Calculated properties

stannite Cu2HgGeS4 [#121] was studied in optB88-vdW, where its formation enthalpy equals -0.40 eV atom⁻¹.
A (001) slab of ordered Ge0.5Si0.5O2 [#14] (slab thickness = 7.0 Å) was studied in HSE06@PBE, where its theoretical lowest direct bandgap equals 4.882 eV.
A Pt atom occupying an Ag lattice site (next to 4 Ag and 8 Au) in Au2Ag3 [#139] (on 1 of 15 sublattice sites) was studied in vdW-DF3-opt1 (remark: doubtful: it includes the strain energy of another functional's geometry), where its substitution energy equals 0.19 eV.
Within r2SCAN+SOC, neutral antisite Zn on the Au sublattice in Au2Cu3Zn3 [#47] (relative to the pure elements, supercell of 32 atoms) (remark: doubtful: it includes the strain energy of another functional's geometry) is found to have an E_form of 0.37 eV.